First-principles data

We ran GGA-PBEsol on LaYAl2O6 in I-42m (-2.4% biaxial strain in the (001) plane) and found that its length of lattice vector a is 5.136 Å, its lattice parameter c is 7.687 Å, its theoretical density is 6.188 g/cm³, its average nearest-neighbor distance is 1.979 Å, its shortest La nearest-neighbour distance is 2.482 Å and its maximum distance from La to its first-shell neighbors is 2.851 Å. When sulphur (S) in P3_221 (-1.5% [1-100] uniaxial strain) is calculated with GW (G₀W₀@PBE), the theoretical min. direct gap is 3.169 eV. When Cu2Cd in P6_3/mmc (+2% [11-20] uniaxial strain) is calculated with GGA-PBEsol, the length of lattice vector a is 4.961 Å, the lattice parameter c is 15.79 Å, the theoretical density is 9.319 g/cm³, the average nearest-neighbor distance is 2.574 Å, the shortest Cu nearest-neighbour distance is 2.445 Å and the maximum distance from Cu to its first-shell neighbors is 2.940 Å. Experimentally, unstrained Cu2Cd (MgNi2 type, P63/mmc) has a = 5, c = 16.17 Å. We ran AM05 on tantalum mononitride (TaN) in P-62m (+1.5% biaxial strain parallel to (0001)) and found that its average DOS within approximately ±0.2 eV of the Fermi level is 0.099 states/eV per atom, its E(ε) − E(0) is 11.31 meV atom⁻¹ and its average of the two in-plane principal stresses (tension taken as positive) is 10.35 GPa.